GFN1-xTB (tight binding) predicts that gallium mononitride (+0.8% (10-10) biaxial strain) has an E_strained − E_unstrained of 1.020 meV atom⁻¹ and a direction-averaged in-plane stress σ_ip (positive for tension) of 1.562 GPa.

GFN1-xTB (tight binding) predicts that PdNi3Si4 (Pm) (-1% biaxial strain in the (100) plane) (remark: doubtful: it relaxed to a cell whose proportions differ from the given one's by over 8%) has an E_strained − E_unstrained of 0.956 meV atom⁻¹ and a direction-averaged in-plane stress σ_ip (positive for tension) of -1.052 GPa.

GFN1-xTB (tight binding) predicts that titanium(III) nitride (-1.5% (001) biaxial strain) has an E_strained − E_unstrained of 4.784 meV atom⁻¹ and a direction-averaged in-plane stress σ_ip (positive for tension) of -6.258 GPa.

PET-OMAD-S (machine-learned potential) predicts that SnInAg9Au (P4mm, No. 99) (uniaxial strain ε = +2% along [001]) has an E_strained − E_unstrained of 1.213 meV atom⁻¹ and a uniaxial stress (+ tensile, − compressive) of 1.111 GPa.

Stillinger-Weber (force field) gives HgZnS2 (P3m1) (+2% biaxial strain in the (11-20) plane) an E_strained − E_unstrained of 6.558 meV atom⁻¹ and a direction-averaged in-plane stress σ_ip (positive for tension) of 2.235 GPa.

PET-OMat-S+D3(BJ) (machine-learned potential) gives NaCl-type magnesium selenide (uniaxial strain ε = +0.75% along [110]) an E_strained − E_unstrained of 0.358 meV atom⁻¹ and a uniaxial stress (+ tensile, − compressive) of 0.786 GPa.

SevenNet-l3i5 (machine-learned potential) gives CoFeMn2 (Pmmm, No. 47) (+1.5% (001) biaxial strain, out-of-plane dimension fixed) (remark: doubtful: it relaxed to a cell whose proportions differ from the given one's by over 8%) an E_strained − E_unstrained of 8.228 meV atom⁻¹ and a direction-averaged in-plane stress σ_ip (positive for tension) of 7.629 GPa.

rigid-ion Morse (force field) predicts that titanium orthosilicate (P2, No. 3) (uniaxial strain ε = +3% along [001]) has an E_strained − E_unstrained of 2.687 meV atom⁻¹ and a uniaxial stress (+ tensile, − compressive) of 1.965 GPa.

DFT (PBEsol) predicts that Cu2AuAgLa4Se8 (P2, No. 3) (uniaxial strain ε = +1.5% along [010]) has an E_strained − E_unstrained of 0.558 meV atom⁻¹ and a uniaxial stress (+ tensile, − compressive) of 0.525 GPa.

PET-OMAD-S+D3(BJ) (machine-learned potential) gives GeSiO4 (P21/c, No. 14) (uniaxial [001] strain of +2%, laterally clamped) an E_strained − E_unstrained of 4.602 meV atom⁻¹ and a uniaxial stress (+ tensile, − compressive) of 8.564 GPa.

SevenNet-0 (machine-learned potential) gives zinc telluride (+2.4% (001) biaxial strain, out-of-plane dimension fixed) an E_strained − E_unstrained of 9.305 meV atom⁻¹ and a direction-averaged in-plane stress σ_ip (positive for tension) of 2.002 GPa.

PET-MAD-S 1.6 (machine-learned potential) predicts that h-RuHfP (-1% (11-20) biaxial strain) has an E_strained − E_unstrained of 3.136 meV atom⁻¹ and a direction-averaged in-plane stress σ_ip (positive for tension) of -3.480 GPa.

DFT (PBEsol) predicts that Fe5Pt3Ni2 (P4/mmm) (-1.5% biaxial strain in the (100) plane) (remark: doubtful) has an E_strained − E_unstrained of 8.288 meV atom⁻¹.

DFT (PBEsol) predicts that hcp Al (P63/mmc) (+3% shear strain between [1-100] and [11-20]) has an E_strained − E_unstrained of 1.201 meV atom⁻¹ and a stress in shear of 0.978 GPa.

PET-MAD-S 1.6 (machine-learned potential) predicts that Hf5CN4 (R-3m, No. 166) (uniaxial strain ε = +1.5% along [1-100]) has an E_strained − E_unstrained of 2.378 meV atom⁻¹ and a uniaxial stress (+ tensile, − compressive) of 4.454 GPa.

DFT-LDA gives Cd2STe (P3m1, No. 156) (+1% (0001) biaxial strain) an E_strained − E_unstrained of 1.509 meV atom⁻¹ and a direction-averaged in-plane stress σ_ip (positive for tension) of 0.830 GPa.